With rev-vdW-DF2, we obtain for (CH3)3CN ligand loss, Mo((CH3)3CN)2(N(CH3)2)2* → Mo((CH3)3CN)(N(CH3)2)2* + (CH3)3CN*, on the (110) surface of molybdenum carrying 4.6 preadsorbed CO per nm² (slab cell with a surface area of 1.75 nm²) (remark: this method missed its lab check on clean surfaces' barriers; any barrier to entering the layer is left out) an apparent activation energy relative to the gas-phase reactant of -4.01 eV.